Calculated properties

With r2SCAN, we obtain for Y₄N₃S [P6₃/mmc, #194] an elastic constant C11 of 275 GPa, an elastic constant C12 of 78.8 GPa, an elastic constant C13 of 75.9 GPa, an elastic constant C33 of 278 GPa and an elastic constant C44 of 102 GPa. Calculations on C₆H₉N₃O₅ [P1̄, #2] with r2SCAN+rVV10 yield an effective electron mass at 22° to the [11̄1̄] direction of 3.9 m0, an effective electron mass at 8° to the [110] direction of 4.3 m0 and an effective electron mass at 16° to the [011̄] direction of 8.9 m0. With r2SCAN, we obtain for V3CrAl2C2 [P3m1] an incompressibility of 170 GPa. Calculations on NaInUCl₆ [P3̄1c, #163] with r2SCAN+U yield a Cl 3p electron count per atom (filled states) of 5.4 and a DOS-weighted average of E − E_VBM over occupied Cl 3p states of -2.81 eV. Calculations on Ir6Zn5Ge [Cmmm] with r2SCAN yield an ε2 at 0.5 eV excluding the intraband (Drude) term of 41, an ε2 at 0.75 eV excluding the intraband (Drude) term of 20, an ε2 at 1 eV excluding the intraband (Drude) term of 11, an ε2 at 1.25 eV excluding the intraband (Drude) term of 7.3, an ε2 at 1.5 eV excluding the intraband (Drude) term of 6.3 and an ε2 at 2 eV excluding the intraband (Drude) term of 11. Calculations on Ti₈C₃O₃N [R3̄m, #166] with r2SCAN yield a reflectance at 450 nm of 46 %, a reflectance at 550 nm of 56 %, a reflectance at 633 nm of 58 % and a reflectance at 650 nm of 59 %. With r2SCAN, we obtain for Ta₄BTe₅ [C2/m, #12] a calculated band gap including spin-orbit coupling of 0.00 eV. With r2SCAN shifted to the HSE06 gap, we obtain for CdTi(SO4)3 [R3c] a photon energy at which the direct absorption coefficient reaches 1 μm⁻¹ of 4.05 eV, a calculated absorption threshold measured from the band-gap energy of 0.02 eV, a photon energy at which the direct absorption coefficient reaches 10 μm⁻¹ of 4.18 eV, a linear absorption coefficient (direct transitions, 589 nm) of 0.00 per μm and an ideal solar cell efficiency for a 0.5 μm thick absorber with direct absorption only of 0.0 %.